Simulation summary

## thermal ALD of ZrSi2 on Si-terminated ZrSi2(021) (axes c < a < b) from ZrCpCl3, then Si2Cl6, then H2, doses: 10 Pa for 2 s then 100 Pa for 10 s then 100 Pa for 10 s, with 5 s purges
a mean-field microkinetic model on RPBE//rev-vdW-DF2 (worse than guessing on published processes) results
remark: this model missed its lab check; the model has no sink for the precursor's carbon, so any that stays limits growth; no growth of ZrSi2; that may be false, as this functional puts deposition too far uphill
net Si loading per cycle at T = 400 °C: 0.00 atoms/nm²
net Zr loading per cycle at T = 400 °C: 0.00 atoms/nm²